Calculated properties

PET-OMat-S (machine-learned potential) gives Nb2ZrGeO8 (Pmm2) (remark: without LO-TO splitting) a top optical phonon of 636 cm-1.